Y2Ni3RhSi4 (P-4m2); DFT (r2SCAN); interband ε2 (3 eV) 12; interband ε2 (5 eV) 7.7
Pd3CuZn12 (P4/mmm); DFT (r2SCAN); volume 13.7 Å³ per atom
Rb4Ag2BiSb (Amm2); r2SCAN+rVV10; mean Bader basin volume (Rb) 31.7 Å³; mean Bader basin volume (Ag) 35.1 Å³; mean Bader basin volume (Bi) 53.1 Å³; mean Bader basin volume (Sb) 50.7 Å³
Pb2VF8 (C2/m); r2SCAN+U; mean Bader charge (Pb) 1.66 e; mean Bader charge (V) 2.45 e; mean Bader charge (F) -0.72 e